Calculated properties

F diffusion into the Si/Ti-terminated TiSi(210) surface, axes b < c < a, the most weakly bound atom of an adsorbed layer of 5.1 F atoms/nm² (5 per cell), with the others left on the surface, from its most stable site on the surface to that up to 2.15 Å deep by RPBE + harmonic transition-state theory on rescaled rev-vdW-DF2 geometries and vibrations (remark: not checked against measurements) → log10 of the rate constant in s⁻¹ (200 °C) -12.5, log10 of the rate constant in s⁻¹ (300 °C) -8.1, log10 of the rate constant in s⁻¹ (400 °C) -5.1
gaseous Se(CF3)Cl, name: chloro(trifluoromethyl)selenium by G0W0@ωB97X-D3(BJ)//ωB97X-D3(BJ) → binding energy of occupied level 1 (counted from the highest, with levels of like energy grouped) 9.9 eV, binding energy of occupied level 2 (counted from the highest, with levels of like energy grouped) 12.0 eV, binding energy of occupied level 3 (counted from the highest, with levels of like energy grouped) 13.2 eV, binding energy of occupied level 4 (counted from the highest, with levels of like energy grouped) 13.7 eV, binding energy of occupied level 5 (counted from the highest, with levels of like energy grouped) 14.4 eV, binding energy of occupied level 6 (counted from the highest, with levels of like energy grouped) 15.7 eV
vacancy of Mo beside O on Se's site in free-standing monolayer 2H-MoSe2 by HSE06 (remark: not checked against measurements) → formation energy when neutral (from O2 gas, bcc Mo and solid Se) 5.12 eV
wurtzite beryllium oxide (P63mc), Ce substituting for Be (Ce_Be) by DD-RSH-CAM (remark: less sure for a partly filled d or f shell; the host's gap may be too wide; not checked against measurements) → transition level above valence band (+2/+1) 4.22 eV, transition level below conduction band (+2/+1) 7.45 eV, transition level above valence band (+1/0) 9.00 eV, transition level below conduction band (+1/0) 2.66 eV, transition level above valence band (-2/-3) 10.35 eV, transition level below conduction band (-2/-3) 1.31 eV
quartz (silica) (P3221), B–Li defect pair (B_Si–Li_i), charge +1, spin 1/2, about C1 symmetry, nucleus: Si with 4 O at 1.60 to 1.63 Å, 3.45 Å from the atom with the most spin by r²SCAN on HSE06 geometries (remark: the isotropic part lacks core polarization) → isotropic ²⁹Si hyperfine coupling a 2.97 MHz, axial ²⁹Si hyperfine coupling b (A∥ = a + 2b) -0.47 MHz
gaseous In(CH3N(CH3)NH)(CH3)2 by ωB97X-D3(BJ) → dipole moment 0.45 D
an O vacancy with added H and OH near the interface of SiO2 on Si(001) (model 3), 5.6 Å into the amorphous SiO2 from interface 1 by HSE06 (remark: one site in one model; a lower structure may be missing; not checked against measurements) → passivation reaction energy (negative if exothermic) exchanging atoms with H2 molecules and O2 molecules (Fermi level at mid-gap of Si) -4.84 eV, passivation reaction energy (negative if exothermic) from H2O (Fermi level at mid-gap of Si) -2.22 eV
H3O⁺-promoted hydrolysis of the Si–N bond of the Si3N4 model cluster Si(NHSiH3)2(OH)-NHSiH3 in water, 3 added explicit waters, c(etchant) = 1 mol/L, associative path instead of the lowest path located by ωB97M-V/SMD//B3LYP-D4 (remark: this method missed its lab check; ωB97M-V's Si-N barriers are far below those from measured etch rates) → Gibbs energy barrier at 25 °C (largest rise from the reactants or any minimum reached first) 48.2 kJ/mol
gas-phase abstraction Si(CH3)3(N(CH3)2) + Br → Si(CH2)(CH3)2(N(CH3)2) + HBr by ωB97X-D3(BJ) → Br-H distance (new bond in the second product) 1.42 Å, Br-H Mayer bond order (new bond in the second product) 0.99, Hirshfeld charge on the Br in the second product -0.10 e
ordered Hf0.5Zr0.5O2 (Pc), Sc–W defect pair (Sc_Hf–W_Hf), defect with net charge +1 in the polar orthorhombic polymorph, (001) planes occupied alternately by hafnium and zirconium by r²SCAN → Bader charge of O (one atom 3.0 Å from the defect's centre) -1.32 e, Bader charge of Zr (one atom 3.0 Å from the defect's centre) 2.68 e, Bader charge of O (one atom 3.1 Å from the defect's centre) -1.25 e, Bader charge of O (one atom 3.7 Å from the defect's centre) -1.23 e, Bader charge of O (one atom 3.8 Å from the defect's centre) -1.33 e, Bader charge of O (mean over 2 atoms 3.9 Å from the defect's centre) -1.31 e
orthorhombic platinum silicide (Pnma), MnP structure with b < a < c, sheared on the (010) plane in the [100] direction, remaining stresses relaxed to zero by r²SCAN (remark: in r2SCAN the structure is unstable, or nearly so, even before it's strained) → strain normal to the plane (at 1.4% shear strain) 0.0 %, strain normal to the plane (at 3.5% shear strain) 0.1 %, strain normal to the plane (at 7% shear strain) 0.5 %, strain normal to the plane (at 10.5% shear strain) 0.9 %, strain normal to the plane (at 14% shear strain) 1.3 %, strain normal to the plane (at 17.5% shear strain) 1.5 %
amorphous HfO2 on amorphous InGaZn4O7, Ga atom (bonded to 3 O at 1.86 to 1.92 Å and 1 N at 1.87 Å; bonded to the added N; 0.6 Å into the amorphous InGaZn4O7 from the interface) at an O vacancy with added N (charge -1; 0.9 Å into the amorphous InGaZn4O7 from the interface) in a stack by PBEsol ΔSCF on HSE06 geometries (remark: atoms' shifts narrowly missed their lab check; one small model of the interface) → core-level Ga 2p binding-energy shift (relative to the mean line inside the amorphous InGaZn4O7 without the defect) -0.59 eV, initial-state part of the Ga 2p shift (relative to the mean line inside the amorphous InGaZn4O7 without the defect) -0.39 eV, final-state (screening) part of the Ga 2p shift (relative to the mean line inside the amorphous InGaZn4O7 without the defect) -0.20 eV
Rh(110) with F at the transition state for inward diffusion, F areal density 1.6 × 10¹⁴ cm⁻², lowest-energy subsurface site no deeper than 2.15 Å ↔ lowest-energy site at 2.15–4.3 Å depth by rev-vdW-DF2 → height of F above the clean surface's top atoms -3.51 Å, distance from F to the nearest Rh 2.01 Å, Bader charge of F -0.64 e
wurtzite aluminum nitride, Si–Ti defect pair (Si_Al–Ti_Al), charge +1, spin 1/2, about C1 symmetry, nucleus: Al with 4 N at 1.88 to 1.89 Å, 3.14 Å from the atom with the most spin by PBEsol on HSE06 geometries → quadrupole coupling eQVzz/h of ²⁷Al -1.83 MHz, net spin on the atom (in its Voronoi cell) 0.003 electrons
wurtzite AlN co-doped with In (8.33% of cation sites) and Y (8.33% of cation sites), unstressed, one Al40In4Y4N48 SQS, +P to −P along the lowest unconstrained path located, 48 f.u. switched by PBEsol (remark: not checked against measurements) → switching barrier 80.2 meV per formula unit
4H-silicon carbide (P63mc), Cl–P defect pair (Cl_C–P_C), 4H polytype, charge 0, on the C site with 4 Si at 1.88 to 1.90 Å and the C site with 4 Si at 1.89 Å, atom: P with 4 Si at 2.10 to 2.15 Å, part of the defect by HSE06 ΔSCF on r²SCAN geometries (remark: such values missed their lab check, which had only other elements) → core-level P 2p binding-energy shift (relative to P on Si's site at charge +1) -3.63 eV
reactant complex of the gas-phase protolysis Cu(dmap)2 + H2O2 → Cu(dmap)(OOH) + Hdmap, doublet; Hdmap: 1-dimethylamino-2-propanol, dmap: 1-dimethylamino-2-propoxide by ωB97X-D3(BJ) → H-O distance (bond that the reaction forms) 1.59 Å, H-O Mayer bond order (bond that the reaction forms) 0.17
amorphous indium gallium zinc oxide with an atomic ratio of In:Ga:Zn = 2:3:1, Zn atom (bonded to 5 O; 2.74 Å from the defect) at interstitial H (charge -1; as a hydroxyl; nearest metals Ga at 2.1 Å, Ga at 2.3 Å, In at 2.4 Å, Zn at 2.7 Å and Zn at 3.2 Å) by r²SCAN (remark: such values missed their lab check; a learned potential made the glass; the structure isn't a minimum in HSE06; metals trap two of the electrons, and in HSE06 such forms are almost never as stable as charge +1) → quadrupole coupling C_Q of ⁶⁷Zn -26.4 MHz, field-gradient asymmetry η 0.55
HfSiO4 (I41/amd), Al on Si's site next to Si on Hf's site, charge -2, spin 1/2, about C1 symmetry, nucleus: O with 1 Si at 1.67 Å, 1 Al at 1.75 Å and 1 Hf at 2.22 Å, 1.67 Å from the atom with the most spin by PBEsol on HSE06 geometries → isotropic ¹⁷O hyperfine coupling a -55.8 MHz, axial ¹⁷O hyperfine coupling b (A∥ = a + 2b) -8.37 MHz, quadrupole coupling eQVzz/h of ¹⁷O -3.36 MHz, net spin on the atom (in its Voronoi cell) 0.052 electrons
wet-etch step in which H3PO4 in water breaks the Si-O bond of the SiO2 cluster model Si(OH)2F-OSiH3, 3 additional explicit water molecules, 1 M etchant, associative mechanism by ωB97M-V/SMD//B3LYP-D4 (remark: this method missed its lab check) → electronic energy of the intermediate relative to the separated reactants (adduct) -44.3 kJ/mol
amorphous indium gallium zinc oxide with an atomic ratio of In:Ga:Zn = 1:3:6, O atom (bonded to 2 In and 2 Zn; 2.58 Å from the defect) at an O vacancy with one H 2.3 Å away (charge -1; as H on metal; the missing O was bonded to 1 Ga and 3 Zn; the metals nearest to the vacant site are Ga at 1.5 Å, Zn at 1.7 Å, Zn at 1.7 Å, Zn at 2.6 Å and In at 3.4 Å) by r²SCAN (remark: not checked against measurements; a learned potential made the glass; metals trap two of the electrons, and in HSE06 such forms are almost never as stable as charge +1; without the cell's charged background, about 0.2 eV higher per unit of positive charge; with the core hole its sign may differ) → initial-state O 1s binding-energy shift (relative to its element's mean in the defect-free film) -0.22 eV, initial-state O 1s binding-energy shift (relative to the same atom without the defect) -0.14 eV
the aqueous equilibrium [Ru(C2H3O2)(H2O)5]⁺ ⇌ [Ru(C2H3O2)(OH)(H2O)4] + H⁺, ligand, in any protonation state: acetate by ωB97M-V/SMD//B3LYP-D4 with 12 explicit outer waters plus a DLPNO-CCSD(T) correction found without them (remark: the same calculation in ωB97M-V/SMD missed its lab check; the method's mean absolute error on like measurements is 1.9 log units) → pKa at 25 °C 9.8
amorphous Ga-Zn oxide (Ga:Zn = 5:1), Ga atom (bonded to 5 O; 3.66 Å from the defect) at an O vacancy (charge 0; the missing O was bonded to 3 Ga; nearest metals Ga at 1.5 Å, Ga at 1.6 Å, Ga at 2.1 Å, Ga at 3.6 Å and Ga at 3.7 Å) by LAK on r²SCAN geometries (remark: such values missed their lab check; a learned potential made the glass) → quadrupole coupling C_Q of ⁷¹Ga 12.8 MHz
hexagonal pentatitanium trisilicide (P63/mcm), C–vacancy defect pair (C_i–V_Ti), Ti(4d) vacancy by LAK + defect scattering theory (remark: not checked against measurements; only the initial slope, as a whole at.% may add far less; only metastable, as the same atoms are lower as a pair) → residual resistivity in the dilute limit (averaged over directions) 125 μΩ cm per at.%
cubic ruthenium monosilicide (Pm-3m), Au interstitial (Au_i) by optB86b-vdW on r²SCAN geometries (remark: not checked against measurements; it pushes an atom of Si off its site) → solution energy (against bulk Au) 7.90 eV
clean GaN(10-10) surface, ordered monolayer of the phosphonic acid C11H25O4P (R-PO(OH)2 → RPO3H* + H*, R = 11-hydroxyundecyl, H* on a surface anion), 3.04 × 10¹⁴ molecules/cm², 1 per cell by BEEF-vdW on rev-vdW-DF2 geometries (remark: this kind of calculation missed its lab check; such changes were mostly too negative; protons moved, so the layer isn't quite the equation's product) → change in work function on coating (the step in the vacuum level, with no band bending) 0.77 eV
a-InZnO (In:Zn = 1:3), In atom (bonded to 6 O; 3.49 Å from the defect) at interstitial H (charge +1; as a hydroxyl; nearest metals Zn at 2.2 Å, Zn at 2.5 Å, In at 2.7 Å, In at 2.8 Å and Zn at 2.8 Å) by HSE06 on r²SCAN geometries (remark: such values missed their lab check, which had only other elements; a learned potential made the glass; the sign means little, as η is near 1) → quadrupole coupling C_Q of ¹¹⁵In -211 MHz
amorphous HfO2 on single-layer WS2, O atom (bonded to 3 Hf at 2.02 to 2.07 Å; 5.0 Å from the defect's centre; 4.8 Å into the amorphous HfO2 from the other interface) at an O vacancy (charge 0; 4.2 Å into the amorphous HfO2 from the interface) in a stack by HSE06 ΔSCF on HSE06+D3(BJ) geometries (remark: atoms' shifts narrowly missed their lab check; one small model of the interface) → core-level O 1s binding-energy shift (relative to the same atom without the defect) 0.02 eV
the reaction SiI3OCH(CH3)2* → SiI2OCH(CH3)2* + I* on Si/Ti-terminated C54-TiSi2(131) (axes a < b < c) by harmonic transition-state theory on RPBE//rev-vdW-DF2 (remark: an adsorbate has partly split; it probably has a faster way to split) → log10 of the forward rate constant in s⁻¹ (200 °C) 12.1, log10 of the forward rate constant in s⁻¹ (300 °C) 12.1, log10 of the forward rate constant in s⁻¹ (400 °C) 12.1
zinc-blende boron nitride, Fe substituting for B (Fe_B), overall spin moment 0 μB when the defect charge is +1, 1 μB when it is 0, metastable arrangement when it is 0 by HISS (remark: a lower electronic state was found; such values missed their lab check) → emission width at 0 K (electron capture at charge +1) 0.56 eV, emission width at 0 K (hole capture at charge 0) 0.57 eV
cubic platinum dialuminide (Fm-3m), CaF2 structure, [111] tensile test at a constant negative hydrostatic pressure of magnitude 2 GPa, other stresses relaxed, stress and strain zeroed at that pressure by r²SCAN (remark: past the first instability in r2SCAN) → distance between the Pt-Al neighbours that the load stretches most (at 17.5% tensile strain) 2.857 Å, distance between the Pt-Al neighbours that the load stretches most (at 20% tensile strain) 2.916 Å, distance between the Pt-Al neighbours that the load stretches most (at 22.5% tensile strain) 2.980 Å, distance between the Pt-Al neighbours that the load stretches most (at 25% tensile strain) 3.051 Å, distance between the Pt-Al neighbours that the load stretches most (at 27.5% tensile strain) 3.129 Å, distance between the Pt-Al neighbours that the load stretches most (at 30% tensile strain) 3.214 Å
one W atom adsorbed on the Ir(111) slab with an applied equibiaxial tensile strain of 3% by PBEsol (remark: the same calculation in r2SCAN+rVV10 missed its lab check on metal adatoms) → adsorption energy from the free atom (negative if bound) -7.994 eV